Formula	Symmetry	Method	Result
orthorhombic Y6Cu5Al	Cmmm	r2SCAN	elastic constant (C44) 27.7 GPa; elastic constant (C55) 41.8 GPa; elastic constant (C66) 30.5 GPa
monoclinic YHf2Zr3N6	C2/m	r2SCAN	elastic constant (C46) -15.9 GPa